First-principles data

| formula | space group | system | functional | remark | result |
|---|---|---|---|---|---|
| LiBS3 | Pnma | - | Meep, on r2SCAN+rVV10 with the gap of HSE06 | - | efficiency η of a metalens zone (λ = 532 nm) 53.5 % |
| MgNi2W3O12 | P2/c | - | r2SCAN+U | - | ΔHf -2.16 eV per atom |
| CTGS (Ca3Ga3TaSi2O14) | P321 | - | Boltzmann equation in r2SCAN | - | mean relative phonon linewidth at 300 K (r2SCAN) 13.4 % |
| Li2PbGeS4 | I-42m | gap: own, wavelength: 193, period: 100, width: 30, height: 150 | r2SCAN+rVV10, with independent particles | - | refractive index n of the film at 193 nm 2.34; extinction coefficient κ of the film at a wavelength of 193 nm 1.60 |
| Sc2V3O8 | C2/m | - | Meep, on r2SCAN with the gap of HSE06 | - | wire-grid polarizer extinction ratio at 365 nm 2.4 dB; wire-grid polarizer transmittance at 365 nm 86 % |
| CsLiCdTe2 | I-4m2 | - | r2SCAN+rVV10 | - | LTC in the direction of easiest heat flow at 300 K from the phonon Boltzmann equation at the r2SCAN level 1.49 W m-1 K-1 |
| Co2Ga3 | P-3m1 | - | DFT (LDA) | - | total magnetic moment per atom 0.00 Bohr magnetons per atom |
| CsGdS4 | P4/nbm | temperature: 300 | DFT-HSE06 | without scattering by spins | κL along the highest-κL direction (BTE, HSE06, 300 K) 3.28 W m-1 K-1; average isotopically pure lattice thermal conductivity at 300 K (BTE, HSE06) 2.64 W m-1 K-1; phonon thermal conductivity along a at 300 K from the BTE with HSE06 force constants 3.28 W m-1 K-1; lattice thermal conductivity along the b axis at 300 K from the Boltzmann transport equation with HSE06 3.28 W m-1 K-1; c-axis κl at T = 300 K obtained by solving the BTE at the HSE06 level 1.30 W m-1 K-1 |
| Ho2NiSi | P21/m | - | anisotropic Eliashberg theory in r2SCAN | - | Tc (anisotropic Eliashberg, r2SCAN, any SOC correction included) 0.0 K |
| HfTaPd6 | P63/mmc | - | DFT-r2SCAN | - | total magnetic moment per atom 0.00 Bohr magnetons per atom |
| SbTeS | C2/m | - | r2SCAN+rVV10 | - | calculated lowest direct bandgap 0.62 eV; bandgap calculated with spin–orbit coupling (SOC) 0.41 eV |
| ScAu3 | Pmmn | - | DFT-r2SCAN | - | root mean square Fermi velocity 6.53 10⁵ m/s; a-axis plasma frequency 5.22 eV; ωp (E ∥ b) 5.12 eV; unscreened plasma frequency along c 3.96 eV |
| Nd5Mg | R32 | - | r2SCAN+rVV10 | - | bulk modulus 35 GPa |
| TlCuZrS3 | Cmcm | - | HSE06+D3 | - | calculated lowest direct bandgap 1.46 eV; mass density 6.23 g/cm^3; formation energy ΔEcp relative to the most competing phases -38 meV/atom |
| CaNiIn4 | Cmcm | (010) facet, spin polarisation off | DFT-r2SCAN | - | vacuum work function 4.08 eV |
| MoCr3 | Cmcm | (310) facet | DFT-r2SCAN | - | surface formation energy 2.86 J/m^2 |